{"compound": "O_i near the Al2O3/GaAs(001) interface with Ga termination", "system": "1.4 Å into the amorphous Al2O3 from interface 2, the lower cation-terminated (001) face of GaAs against Al2O3, bonded to 1 Al + 1 O at charge 0, bonded to 1 Al + 1 Ga at charge -2", "method": "TASK", "remark": "one site in one model; shallow levels aren't counted", "stable charge across the gap of GaAs [e]": -2}